Q: What does LDA give for NaTlO (P63mc) (+1% biaxial strain in the (0001) plane)?
A: The computed band-gap energy is 0.8 eV.

Task: estimate the SevenNet-0 (machine-learned potential) result for L12 ScAl3.
Answer: volume 17 A^3/atom

Q: What does optB86b-vdW give for rutile-type NiF2?
A: The max. atomic spin moment ms is 1.599 μB.
Measurements on it find an ordered moment of 2 μB (tetragonal, for Ni, 23 K).

Q: What does SevenNet-l3i5 (machine-learned potential) give for Sr3GeS (P3m1) (under biaxial strain of +1% in the (0001) plane)?
A: The volume is 35 A^3/atom.